First-principles data

Task: estimate the PBE result for rutile (TiO2) (+2.4% [001] uniaxial strain).
Answer: lowest zone-center optical phonon frequency (negative if imaginary) -147.6 cm⁻¹, one-third of the trace of the high-frequency dielectric tensor 8.124 and directionally averaged long-wavelength refractive index 2.850
In experiments on unstrained TiO2 (rutile, P42/mnm), the electronic permittivity is 7.37 (weighted mean over directions) and the refractive index is 2.71 (average).

Task: estimate the PBEsol result for HfMoN2 [P-6m2, No. 187].
Answer: lowest zone-center optical phonon frequency (negative if imaginary) 156.2 cm⁻¹

Task: estimate the PET-OMAD-S (machine-learned potential) result for GeBi2SeTe3 [Imm2, No. 44].
Answer: lowest zone-center optical phonon frequency (negative if imaginary) -64.69 cm⁻¹

Q: What does LDA give for YSeH [P-6m2, No. 187]?
A: The lowest zone-center optical phonon frequency (negative if imaginary) is 197.0 cm⁻¹.